crystal	symmetry	case	functional	E_form at the VBM (q = 0) [eV]	E_form at the VBM (q = -1) [eV]
Cu2CdSnS4 (copper cadmium tin sulfide)	Pmn2_1	vacant Cu site, Δμ at the growth limit of lowest defect ΔHf	r2SCAN with HSE06 band edges	1.04	1.11